DFT results

1. Hf4ZrCN4 (Imm2): PET-MAD-S 1.6 (machine-learned potential) shear modulus (Hill average) 144.0 GPa, Young's modulus (Hill average) 353.9 GPa, highest zone-centre vibration of the computed cell 583.1 cm⁻¹, energy of mixing from Hf4ZrN5 and Hf4ZrC5 in the Immm structure -34.41 meV/atom, Poisson's ratio (Hill average) 0.229, longitudinal speed of sound in a polycrystal 5.805 km/s
2. In3GaAs2Sb2 (Fmm2): DFT-PBE shear modulus (Hill average) 23.75 GPa, Young's modulus (Hill average) 60.36 GPa, highest zone-centre vibration of the computed cell 208.9 cm⁻¹, energy of mixing from In2AsSb and Ga2AsSb in the P-4m2 structure 6.364 meV/atom, Poisson's ratio (Hill average) 0.271, Vickers hardness (empirical estimate) 3.587 GPa